According to GAM, NbTaC₂ [Pmmn] (remark: doubtful: it includes the strain energy of another functional's geometry) has a heat of formation of -0.03 eV per atom. At the DFT-r2SCAN level, La2TiO5 [Cmcm] shows a heat of formation of -3.48 eV per atom. At the DFT-PBEsol level, BiK₂IO₆ [Fm3̄m] (remark: doubtful: two programs disagree under PBEsol) shows a heat of formation of -1.21 eV per atom. At the vdW-DF-C09 level, Zn3Pb2SiP6 [C2] (remark: doubtful: it includes the strain energy of another functional's geometry) shows a heat of formation of -0.04 eV per atom. According to DFT-PBEsol, GaZrCa [P4/nmm] has a heat of formation of -0.32 eV per atom. At the optB88-vdW level, WNbSe₂Te₂ [P6̄m2] shows a heat of formation of -0.43 eV per atom. According to N12, V₂BaO₆ [C222] has a heat of formation of -2.55 eV per atom. In experiments on V2BaO6 (C222), the formation enthalpy is -2282 kJ/mol (298 K). According to DFT-PBEsol, SrBa [Pmmn] has a heat of formation of 0.01 eV per atom. At the mBEEF level, LaK₂CsI₆ [R3] shows a heat of formation of -1.84 eV per atom. At the DFT (LDA) level, Zn₂Cu₂MgO₅ [R3m] (remark: doubtful: it includes the strain energy of another functional's geometry) shows a heat of formation of -1.39 eV per atom. According to DFT-PBEsol, VSn3O8 [Immm] has a heat of formation of -1.87 eV per atom. At the SevenNet-0+D3(BJ) (machine-learned potential) level, LiSbS₂ [Pnma] shows a heat of formation of -0.79 eV per atom. According to r2SCAN+rVV10, CaCl2-type RuO₂ [Pnnm] has a heat of formation of -1.26 eV per atom. As measured, RuO2 (P42/mnm) has a formation enthalpy of -72.8 kcal/mol (298 K). According to PET-OMAD-S (machine-learned potential), CuZn2GaS4 [I-4] has a heat of formation of -0.72 eV per atom. According to DFT-PBEsol, LaAgGa2 [R-3m] has a heat of formation of -0.49 eV per atom. According to DFT-r2SCAN, In₂Pt₂CdMg [P4̄m2] has a heat of formation of -0.57 eV per atom. According to DFT-PBEsol, Ag₂Tl₂SeTe [P6̄m2] has a heat of formation of -0.16 eV per atom. At the DFT-r2SCAN level, Ag₂ZnSc [P4mm] shows a heat of formation of -0.18 eV per atom. According to DFT-PBEsol, KSeO2Br [P21/m] has a heat of formation of -1.18 eV per atom. At the RPA@r2SCAN level, TaAl₂AsO₈ [Cmmm] shows a heat of formation of -2.67 eV per atom. At the DFT-r2SCAN level, InSc₇N₈ [Cmmm] shows a heat of formation of -1.90 eV per atom. At the MACE-MPA-0 (machine-learned potential) level, ZnCd₄Se₅ [R3̄m] shows a heat of formation of -0.47 eV per atom. According to r2SCAN+rVV10, SnZnScMg [F4̄3m] has a heat of formation of -0.26 eV per atom. At the DFT-HSE06 level, Hg₂AgBS₄ [I4̄] shows a heat of formation of -0.27 eV per atom.